Calculated properties

γ-Al₄Cu₉, neutral Al vacancy defect (11-fold site), 52-atom cell by optB86b-vdW → density of states within about 0.4 eV of the Fermi energy 0.239 states/eV per atom
monoclinic NiCo₂Fe₆Mn₆ (Cm, No. 8) by RPA@r²SCAN (remark: doubtful: it includes the strain energy of another functional's geometry) → ΔHf 0.17 eV atom⁻¹
tetragonal ordered AlP₀.₅Sb₀.₅ (I-42d, No. 122), (110) face, 8.2 Å film by HSE06 → calculated Eg 1.59 eV
orthorhombic Zn₃Cu₂ (Fdd2, No. 43), (010) face, 9.2 Å film by HSEsol (remark: doubtful: it includes the strain energy of another functional's geometry) → surface formation energy 1.51 J/m^2
monoclinic ZnLiNaSe₂ (C2/m, No. 12), (010) face, 8.1 Å film by r²SCAN+D3(BJ)-ATM → E_vac − E_VBM 5.01 eV
hexagonal AlTi₄GeN₂ (P-6m2, No. 187), (11-20) face, 4.5 Å film by r2SCAN → workfunction 3.45 eV
hexagonal Zn₃SeTe₂ (P6₃mc, No. 186) by HSE06 → ΔHf -0.67 eV atom⁻¹
orthorhombic Al₃Ag (Pmmn, No. 59), (010) face, 6.0 Å film by mTASK → workfunction 4.13 eV